the gas-phase DEA channel Mo(O₂CH)₂ + e⁻ → Mo(O₂CH) + O₂CH⁻ was studied in B2GP-PLYP-D3(BJ)//ωB97X-D3(BJ) (remark: not checked against measurements), where its thermochemical onset at 0 K equals 2.06 eV.

gaseous Ru(acac)(CO)2 (name: (acetylacetonato)dicarbonylruthenium) was studied in B2GP-PLYP-D3(BJ)//ωB97X-D3(BJ) (remark: not checked against measurements), where its VIE equals 8.36 eV, its IP_ad equals 7.71 eV, its vertical first electron affinity equals 2.19 eV, its AEA equals 2.39 eV and its anion vertical electron detachment energy (VEDE) equals 2.50 eV.

a single Cu adatom on Cu(100) was studied in GGA-PBEsol (remark: the same calculation in r2SCAN+rVV10 missed its lab check on metal adatoms), where its adsorption energy referenced to the isolated gas-phase atom (negative if bound) equals -3.362 eV.

Ti in an interstitial position (Tiᵢ) in ferroelectric orthorhombic HfO₂ (in the growth that favours it most, with chemical potentials relative to the elements of -0.22 eV for Ti) was studied in r²SCAN with HSE06 band edges (remark: a lower state may be missing; an unsure finite-size correction; not checked against measurements), where its formation energy at the VBM for charge state +4 equals -9.81 eV.

the gas-phase reaction ZnMe(OiPr) → ZnMe(OH) + propene was studied in CCSD(T)//PBE0-D3(BJ) (remark: not checked against measurements), where its ΔrH(298 K) equals 56.0 kJ/mol.

The reaction Mo(cht)(CO)3 → Mo(cht)(CO)2* + CO (Mo(cht)(CO)3 = tricarbonyl(cycloheptatriene)molybdenum) on amorphous TiO2 with 4.1 OH per nm² (1.46 nm² cell) was studied in rev-vdW-DF2//r²SCAN+rVV10 (remark: not checked against measurements; one patch of a glass that a learned potential made), where its ΔE_rxn (separated reactants → adsorbed products) equals 0.33 eV, its energy of the separated products relative to the separated reactants equals 0.51 eV and its gaseous product desorption energy equals 0.18 eV.

Within r²SCAN + Landauer transport, an asymmetric Σ9 (111)/(1̄1̄5) grain boundary in FCC Al with tilt axis [11̄0] (remark: this method missed its lab check) is found to have a specific resistance of 0.312 fΩ m², a mean reflection coefficient for electrons arriving from the (111) grain of 29.2 %, a mean reflection coefficient for electrons arriving from the (1̄1̄5) grain of 32.4 % and a ballistic Landauer conductance per unit area of 0.9852 ×10¹⁵ S/m².

Mg_i at the core of the mixed threading dislocation with b = 1/3⟨11-23⟩ in GaN (space group P6₃mc) (Burgers vector 1/3⟨11-23⟩, line along [0001], glide plane (1-100), lowest core structure found, one defect per 10.4 Å of line) was studied in HSE06 on r²SCAN geometries (remark: the same calculation in r2SCAN missed its lab check in Si; the core shifts or is rebuilt, so it depends on the defects' spacing; may not be converged with the cell's size; the clean core glided as it trapped holes), where its defect–dislocation binding energy at E_F = E_V + 1 eV, positive for attraction equals 3.60 eV and its defect–dislocation binding energy at E_F = E_V + 2.79 eV, positive for attraction equals 6.22 eV.

Within harmonic transition-state theory on RPBE//rev-vdW-DF2, SiH₂Br* → SiHBr* + H* on the Si-terminated tetragonal MoSi₂(112) surface is found to have a log10 of the forward rate coefficient in s⁻¹ at 200 °C of 4.4, a log10 of the forward rate coefficient in s⁻¹ at 300 °C of 5.8, a log10 of the forward rate coefficient in s⁻¹ at 400 °C of 6.8 and a 300 °C reverse rate constant per site at unit coverages, log10(k/s⁻¹) of 4.1.

Within r²SCAN+rVV10, OH adsorbed on Si(100)-(2×1), with one OH and one H on each dimer, and every OH on the same side of the row (coverage 0.85 per nm², intact) (remark: not checked against measurements; at best metastable, as a reacted form is lower in r2SCAN+rVV10; a bond of the surface opens) is found to have an adsorption energy, negative when adsorption is favourable of -2.75 eV.

Within r2SCAN meta-GGA, an H atom (neighbours Ga at 1.71 Å (which has 3 O), Ga at 1.72 Å (4 O); nearest O at 2.50 and 2.54 Å) at an O vacancy holding one H (charge 0; as H on metal; the missing O was bonded to 3 Ga; nearest metals Ga at 1.7 Å, Ga at 1.9 Å, Ga at 2.2 Å, Zn at 3.1 Å and Ga at 3.1 Å) in amorphous Ga-Zn-O with Ga:Zn = 2:1 (remark: not checked against measurements; a learned potential made the glass; this form is never the stable one in HSE06) is found to have a Fermi contact term of the ¹H hyperfine interaction of 146 MHz, a smallest-magnitude eigenvalue of the ¹H hyperfine matrix of 136 MHz, a second-strongest principal hyperfine coupling to the hydrogen-1 nucleus of 138 MHz and a largest-magnitude principal value of the ¹H hyperfine tensor of 165 MHz.

Within r2SCAN meta-GGA, O migration by the interstitial mechanism in V (space group Im-3m) (at the highest saddle for diffusion in three dimensions, O next to 4 V) (remark: run without spin, though r2SCAN would give the crystal moments; rough, from a coarse k-mesh) is found to have a relaxation volume of 8.4 Å3.

an O₂ molecule at an interstitial site in amorphous InGaZnO with an In:Ga:Zn ratio of 2:1:2 (at a site beside a void where it rests at charge 0 as a triplet O2 molecule, with O bonded to no metal, and O bonded to no metal, Fermi level at the conduction band minimum, against O2 gas) was studied in HSE06 (relaxed in HSE06) (remark: a learned potential made the glass; not checked against measurements, and a related check on crystals missed; without dispersion; one site in one model), where its formation energy of the defect in the 0 charge state equals 0.38 eV, its formation energy of the defect in the -1 charge state equals 0.09 eV and its formation energy of the defect in the -2 charge state equals 0.24 eV.

Within RPBE//rev-vdW-DF2, CHCHCCCH* → CHCHCCC* + H* on Ni/Si-terminated NiSi(111) (remark: not checked against measurements) is found to have a reaction energy with each species adsorbed separately of 0.59 eV.

The reaction Si-N + NH3 → Si-NH2 + H-N of one molecule with one Si-N bond in non-crystalline Si₄O₅N₂ (at one 1.71 Å bond picked as typical, with the attacked Si bonded to 4 N, and the leaving N to 3 Si at angles of 113° and 129° to the bond) was studied in r²SCAN on r²SCAN+rVV10 geometries (remark: barely checked against measurements; a learned potential made the glass; other bonds change too; probably about 0.2 eV too low, to judge by coupled cluster on molecules; the attacked bond doesn't fully break), where its energy of the activated complex relative to the free gas and the bare glass equals 2.42 eV.

Within scalar-relativistic PBE0, the Si–La pair (neutral atoms, isolated) (lowest electronic state found, spin-unrestricted) (remark: unlike r2SCAN's) is found to have a N↑ − N↓ at 0.25 Å separation of 5 and a N↑ − N↓ at 0.3 Å separation of 5.

An O atom (bonded to 3 In and 1 Zn; 3.89 Å from the defect) at interstitial H (charge -1; as H on metal; nearest metals In at 1.7 Å, Zn at 2.4 Å, Zn at 2.4 Å, Zn at 2.5 Å and In at 2.8 Å) in amorphous 3:1:2 indium-gallium-zinc oxide was studied in LAK on r²SCAN geometries (remark: such values missed their lab check; a learned potential made the glass; usually not the lowest form at this charge), where its ¹⁷O C_Q equals 1.00 MHz.

Within r2SCAN meta-GGA, the 30° partial dislocation of Shockley type in AlSb (space group F4̄3m) (Burgers vector 1/6⟨112⟩, line along ⟨110⟩, glide plane (111), core structure: glide set, with its core atoms paired along the line, dipole array with cores 21 Å apart) (remark: not checked against measurements) is found to have a min. bond angle (Al core) of 86 deg, a widest bond angle at the aluminum core of 129 deg, a min. ΔV_Voronoi/V_bulk, Al core of -4.9 % and a max. ΔV/V_bulk of the atomic Voronoi cells at the Al core of 9.4 %.

Within r²SCAN with HSE06 band edges, Sr replacing In (Sr_In) in GaInZnO₄ (space group R3m) (in the growth that favours it most, with chemical potentials relative to the elements of -5.3 eV for Sr and -2.98 eV for In) (remark: not checked against measurements) is found to have a formation energy at the VBM for charge state +1 of 3.46 eV, a formation energy at the VBM for charge state -1 of 3.39 eV and an E_form (E_F at midgap) of 1.88 eV.

Sc,Ta-codoped polar orthorhombic ZrO₂ (Pca2₁) with 3.12% Sc and 3.12% Ta on the cation sites (stress-free, one quasi-random Zr30ScTaO64 cell, uniform polarization reversal with the polar and spacer layers swapping roles) was studied in r²SCAN+rVV10 (remark: not checked against measurements; another path to the same state is lower), where its switching barrier E_b equals 99.4 meV per formula unit.

Within HSE06 on r²SCAN geometries, a Zn atom (bonded to 4 O; 2.34 Å from the defect) at interstitial H (charge +1; as a hydroxyl; nearest metals Zn at 2.3 Å, In at 2.6 Å, In at 2.7 Å, In at 2.9 Å and In at 2.9 Å) in amorphous 2:1:1 indium-gallium-zinc oxide (remark: such values missed their lab check; a learned potential made the glass) is found to have an electric quadrupole interaction constant C_Q(⁶⁷Zn) of -18.0 MHz.

gaseous RuS⁺ (sextet, cation of: ruthenium monosulfide) was studied in ωB97M-V//ωB97X-D3(BJ) (remark: the doublet is spin-contaminated, so the true gap may differ much; a ground state's spin is unsure), where its electronic energy of the doublet state relative to the sextet state equals 0.41 eV.

The reaction HfCl4 → HfCl3* + Cl* on model ruthenium native oxide, disordered RuO₂ on Ru(0001), OH density 3.8 per nm² (1.57 nm² cell, gas at 10 Pa) was studied in transition-state theory on r²SCAN+rVV10 (remark: this method missed its lab check on sticking probabilities; a structure isn't fully relaxed; from a constrained structure, not a true saddle; includes a change of the surface's moments; one patch of a glass that a learned potential made; the product can fall back, so it assumes a further step that takes 1 s; with estimated vibrations), where its log10 of the site-normalised net rate (s⁻¹) at 150 °C, parallel reactions not considered equals 2.5, its log10 of the site-normalised net rate (s⁻¹) at 250 °C, parallel reactions not considered equals 1.8, its log10 of the site-normalised net rate (s⁻¹) at 350 °C, parallel reactions not considered equals 1.3 and its log10 of the site-normalised net rate (s⁻¹) at 450 °C, parallel reactions not considered equals 0.9.

gaseous Sn(iBu)Cl3 was studied in PBE0-D3(BJ), where its molecular dipole equals 4.16 D, its HOMO level equals -8.63 eV, its calculated E_gap (HOMO-LUMO) equals 6.70 eV, its ZPE equals 329.3 kJ/mol, its standard entropy S° at 298 K equals 472 J/(mol K) and its harmonic frequency of the strongest IR band equals 379 cm^-1.